First-principles data

- cubic Mg1 Pd2 Zn1 (Fm-3m): PBEsol formation energy -0.64 eV/atom
- tetragonal Cd1 Se4 Zn3 (I-42m): WC (remark: doubtful: it includes the strain energy of another functional's geometry) formation energy -0.63 eV/atom